r2SCAN-D4//ωB97X-D3(BJ) run on gas-phase reaction RuCl2(CO)3 + N2H4 → Ru(NH2NH)Cl(CO)3 + HCl (remark: the same calculation in ωB97M-V missed its lab check on transition metals' reaction enthalpies) finished: reaction enthalpy at 298 K = -49.5 kJ/mol
ωB97M-V//ωB97X-D3(BJ) run on vapor-phase ligand metathesis of RhH(CO)4 with Zn(C2H5)2 giving Rh(C2H5)(CO)4 and ZnH(C2H5) (remark: not checked against measurements) finished: reaction enthalpy at 298 K = 43.2 kJ/mol, Gibbs energy of reaction at 100 °C and 1 bar = 47.3 kJ/mol, Gibbs energy of reaction at 200 °C and 1 bar = 47.9 kJ/mol, Gibbs energy of reaction at 300 °C and 1 bar = 48.4 kJ/mol, Gibbs energy of reaction at 400 °C and 1 bar = 48.8 kJ/mol
r2SCAN-D4//ωB97X-D3(BJ) run on gas-phase reaction Ru(dmbd)(CO)2 + Si(OH)(NH2)3 → RuH(OSi(NH2)3)(dmbd)(CO)2, second reactant: a molecular model of a silanol on nitride; surface modeled: silicon nitride; dmbd: 2,3-dimethylbutadiene (remark: not checked against measurements; the new group bends back onto the metal, which a surface may not allow) finished: reaction enthalpy at 298 K = -72.2 kJ/mol
PBE0-D3(BJ)//ωB97X-D3(BJ) run on the gas-phase ligand exchange PtH2(MeCp)(CH3) + BH3 → PtH3(MeCp) + BH2CH3 (remark: not checked against measurements) finished: reaction enthalpy at 298 K = -82.5 kJ/mol
r2SCAN-D4//ωB97X-D3(BJ) run on the gas-phase protolysis Ta(CH3)3Cl2 + HBr → Ta(CH3)2BrCl2 + CH4 (remark: the same calculation in ωB97M-V missed its lab check on transition metals' reaction enthalpies) finished: reaction enthalpy at 298 K = -157.4 kJ/mol
r2SCAN-D4//ωB97X-D3(BJ) run on homogeneous gas reaction SiH2I2 + GeH3 → SiH2I + GeH3I (abstraction route) finished: reaction enthalpy at 298 K = 13.2 kJ/mol
CCSD(T)//ωB97X-D3(BJ) run on vapor-phase ligand metathesis of SiH3N(CH3)2 with TiCl4 giving SiH2ClN(CH3)2 and TiHCl3 (remark: not checked against measurements) finished: reaction enthalpy at 298 K = 60.3 kJ/mol
ωB97M-V//ωB97X-D3(BJ) run on the gas-phase ligand exchange Rh(acac)(cod) + SiH2I2 → Rh(cod)I + SiH2IOC(CH3)(CHC(CH3)(O)), acac: acetylacetonate, cod: 1,5-cyclooctadiene (remark: not checked against measurements) finished: reaction enthalpy at 298 K = 25.3 kJ/mol, Gibbs energy of reaction at 100 °C and 1 bar = 15.6 kJ/mol, Gibbs energy of reaction at 200 °C and 1 bar = 13.1 kJ/mol, Gibbs energy of reaction at 300 °C and 1 bar = 10.6 kJ/mol, Gibbs energy of reaction at 400 °C and 1 bar = 8.2 kJ/mol
PW6B95-D3(BJ)//ωB97X-D3(BJ) run on vapor-phase ligand metathesis of WO2Cl2 with In(CH3)3 giving WO2(CH3)Cl and In(CH3)2Cl (remark: not checked against measurements) finished: reaction enthalpy at 298 K = -45.4 kJ/mol
PW6B95-D3(BJ)//ωB97X-D3(BJ) run on the gas-phase protolysis RuHCl3 + H2 → RuH2Cl2 + HCl (remark: the same calculation in ωB97M-V missed its lab check on transition metals' reaction enthalpies; a ground state's spin is unsure) finished: reaction enthalpy at 298 K = 0.5 kJ/mol
ωB97M-V//ωB97X-D3(BJ) run on vapor-phase ligand metathesis of InHF2 with AlH3 giving InH2F and AlH2F (remark: not checked against measurements) finished: reaction enthalpy at 298 K = -134.3 kJ/mol, Gibbs energy of reaction at 100 °C and 1 bar = -137.1 kJ/mol, Gibbs energy of reaction at 200 °C and 1 bar = -137.8 kJ/mol, Gibbs energy of reaction at 300 °C and 1 bar = -138.5 kJ/mol, Gibbs energy of reaction at 400 °C and 1 bar = -139.2 kJ/mol
PW6B95-D3(BJ)//ωB97X-D3(BJ) run on vapor-phase oxidative addition (OA) step Rh(CH2CHCH2)(CO)2 + CH3OH → RhH(CH2CHCH2)(CH3O)(CO)2 (remark: the same calculation in ωB97M-V missed its lab check on transition metals' reaction enthalpies; the path may end in a higher isomer of the product) finished: reaction enthalpy at 298 K = 97.8 kJ/mol
ωB97M-V//ωB97X-D3(BJ) run on gas-phase reaction WOF4 + CH3CH2OH → WO(CH3CH2O)F3 + HF (remark: this method missed its lab check on transition metals' reaction enthalpies) finished: reaction enthalpy at 298 K = 1.2 kJ/mol, Gibbs energy of reaction at 100 °C and 1 bar = 7.4 kJ/mol, Gibbs energy of reaction at 200 °C and 1 bar = 9.9 kJ/mol, Gibbs energy of reaction at 300 °C and 1 bar = 12.3 kJ/mol, Gibbs energy of reaction at 400 °C and 1 bar = 14.7 kJ/mol
CCSD(T)//ωB97X-D3(BJ) run on vapor-phase oxidative addition (OA) step CoCl2 + N2H4 → Co(NH2)2Cl2 (remark: the same calculation in ωB97M-V missed its lab check on transition metals' reaction enthalpies; a large T1 diagnostic; a ground state's spin is unsure) finished: reaction enthalpy at 298 K = 40.3 kJ/mol
ωB97M-V//ωB97X-D3(BJ) run on vapor-phase ligand metathesis of TaI5 with BCl3 giving TaClI4 and BCl2I (remark: not checked against measurements) finished: reaction enthalpy at 298 K = 9.5 kJ/mol, Gibbs energy of reaction at 100 °C and 1 bar = 1.6 kJ/mol, Gibbs energy of reaction at 200 °C and 1 bar = -1.0 kJ/mol, Gibbs energy of reaction at 300 °C and 1 bar = -3.6 kJ/mol, Gibbs energy of reaction at 400 °C and 1 bar = -6.4 kJ/mol
ωB97M-V//ωB97X-D3(BJ) run on vapor-phase conversion of Al(CH3)3 to Al(CH3N(CH3)NH)(CH3)2 by protonolysis with (CH3)2NNH2 (byproduct CH4) finished: reaction enthalpy at 298 K = -108.3 kJ/mol, Gibbs energy of reaction at 100 °C and 1 bar = -94.1 kJ/mol, Gibbs energy of reaction at 200 °C and 1 bar = -90.6 kJ/mol, Gibbs energy of reaction at 300 °C and 1 bar = -87.1 kJ/mol, Gibbs energy of reaction at 400 °C and 1 bar = -83.6 kJ/mol
PBE0-D3(BJ)//ωB97X-D3(BJ) run on bimolecular gas-phase insertion step SiHCl + NiCl2 → Ni(SiHCl2)Cl (remark: the same calculation in ωB97M-V missed its lab check on transition metals' reaction enthalpies; an atom bridges the metal and another atom in the product) finished: reaction enthalpy at 298 K = -191.5 kJ/mol
PW6B95-D3(BJ)//ωB97X-D3(BJ) run on vapor-phase ligand metathesis of Mo(CH2CHCH2)4 with Si2H6 giving MoH(CH2CHCH2)3 and CH2CHCH2SiH2SiH3 (remark: not checked against measurements) finished: reaction enthalpy at 298 K = 56.2 kJ/mol
r2SCAN-D4//ωB97X-D3(BJ) run on vapor-phase ligand metathesis of WOF4 with SiCl(CH3)3 giving WOClF3 and SiF(CH3)3 (remark: not checked against measurements) finished: reaction enthalpy at 298 K = -14.2 kJ/mol
ωB97M-V//ωB97X-D3(BJ) run on the gas-phase ligand exchange TiHCl3 + SiH4 → TiH2Cl2 + SiH3Cl (remark: not checked against measurements) finished: reaction enthalpy at 298 K = 101.2 kJ/mol, Gibbs energy of reaction at 100 °C and 1 bar = 93.7 kJ/mol, Gibbs energy of reaction at 200 °C and 1 bar = 91.4 kJ/mol, Gibbs energy of reaction at 300 °C and 1 bar = 89.1 kJ/mol, Gibbs energy of reaction at 400 °C and 1 bar = 86.6 kJ/mol
PBE0-D3(BJ)//ωB97X-D3(BJ) run on the gas-phase ligand exchange YCl3 + Al(C2H5)3 → Y(C2H5)Cl2 + Al(C2H5)2Cl (remark: not checked against measurements) finished: reaction enthalpy at 298 K = 47.4 kJ/mol
ωB97M-V//ωB97X-D3(BJ) run on the gas-phase abstraction SiH3N(CH3)2 + CF3 → SiH2N(CH3)2 + CHF3 finished: reaction enthalpy at 298 K = -70.3 kJ/mol, Gibbs energy of reaction at 100 °C and 1 bar = -68.7 kJ/mol, Gibbs energy of reaction at 200 °C and 1 bar = -68.3 kJ/mol, Gibbs energy of reaction at 300 °C and 1 bar = -67.9 kJ/mol, Gibbs energy of reaction at 400 °C and 1 bar = -67.4 kJ/mol
CCSD(T)//ωB97X-D3(BJ) run on bimolecular gas-phase insertion step GeH2 + MoO2Cl2 → MoO2(GeH2Cl)Cl (remark: the same calculation in ωB97M-V missed its lab check on transition metals' reaction enthalpies) finished: reaction enthalpy at 298 K = -136.1 kJ/mol
PW6B95-D3(BJ)//ωB97X-D3(BJ) run on vapor-phase ligand metathesis of MoHCl3 with AlH3 giving MoH2Cl2 and AlH2Cl (remark: not checked against measurements) finished: reaction enthalpy at 298 K = -18.3 kJ/mol
ωB97M-V//ωB97X-D3(BJ) run on gas-phase silylation reaction Zr(N(CH3)2)4 + SiH4 → Zr(N(CH3)2)3(SiH3) + HN(CH3)2 (remark: not checked against measurements) finished: reaction enthalpy at 298 K = 81.2 kJ/mol, Gibbs energy of reaction at 100 °C and 1 bar = 72.1 kJ/mol, Gibbs energy of reaction at 200 °C and 1 bar = 68.9 kJ/mol, Gibbs energy of reaction at 300 °C and 1 bar = 65.5 kJ/mol, Gibbs energy of reaction at 400 °C and 1 bar = 62.0 kJ/mol
PW6B95-D3(BJ)//ωB97X-D3(BJ) run on gas-phase protolysis Pt(CH3)3Cp + HI → Pt(CH3)2CpI + CH4 (remark: the same calculation in ωB97M-V missed its lab check on transition metals' reaction enthalpies) finished: reaction enthalpy at 298 K = -123.0 kJ/mol
CCSD(T)//ωB97X-D3(BJ) run on homogeneous gas reaction VCl4 + CH3 → VCl3 + CH3Cl (abstraction route) (remark: the same calculation in ωB97M-V missed its lab check on transition metals' reaction enthalpies) finished: reaction enthalpy at 298 K = -38.4 kJ/mol
PBE0-D3(BJ)//ωB97X-D3(BJ) run on the gas-phase protolysis Ta(NH2)2Br3 + NH3 → Ta(NH2)3Br2 + HBr (remark: the same calculation in ωB97M-V missed its lab check on transition metals' reaction enthalpies) finished: reaction enthalpy at 298 K = 54.5 kJ/mol
CCSD(T)//ωB97X-D3(BJ) run on the gas-phase ligand exchange ZrF4 + SiCl4 → ZrClF3 + SiCl3F (remark: not checked against measurements) finished: reaction enthalpy at 298 K = -33.7 kJ/mol
CCSD(T)//ωB97X-D3(BJ) run on vapor-phase ligand metathesis of TaH(CH3)3Cl with SiH4 giving TaH2(CH3)3 and SiH3Cl (remark: not checked against measurements) finished: reaction enthalpy at 298 K = 99.0 kJ/mol
r2SCAN-D4//ωB97X-D3(BJ) run on gas-phase reaction WCl5 + PH3 → W(PH2)Cl4 + HCl (remark: the same calculation in ωB97M-V missed its lab check on transition metals' reaction enthalpies; strong spin-orbit coupling is left out) finished: reaction enthalpy at 298 K = 31.4 kJ/mol
CCSD(T)//ωB97X-D3(BJ) run on gas-phase reaction RuF5 + HBr → RuBrF4 + HF (remark: the same calculation in ωB97M-V missed its lab check on transition metals' reaction enthalpies) finished: reaction enthalpy at 298 K = -99.3 kJ/mol